Computed values

monoclinic Mg2InVO6 in Cc, under biaxial strain of +3% in the (001) plane, other dimensions fixed by PET-OMAD-S (machine-learned potential) => ΔE vs. the undeformed cell 16.04 meV atom⁻¹, average in-plane stress (tensile positive) 6.815 GPa